Simulation summary

Within PBEsol, LiBe2SnGe (P4/nmm) (remark: doubtful: it includes the strain energy of another functional's geometry) is found to have an E_f of 0.1 eV per atom.